compound, space group, case, theory, calculated band gap Eg [eV], measured
Rb2SbBrCl4, P1, -, HSE06, 4.16, -
Cr2SiO5, C2/c, -, r²SCAN+U, 2.83, -
BiSr₃O₃Br₃, #25, -, HSEsol, 3.22, -
chalcopyrite ZnGeAs₂, -, -, HSE06, 0.98, "band gap 1.15 eV (chalcopyrite, at Γ)"
PdSe₂Br₆, #2, -, HSE06, 2.18, -
NiV₃H₈, #221, nonmagnetic calculation, r2SCAN, 0.00, -
Cr₄Sr₅O₉, #71, -, r2SCAN, 0.62, -
NbIrSn, F-43m, -, PBE, 0.63, -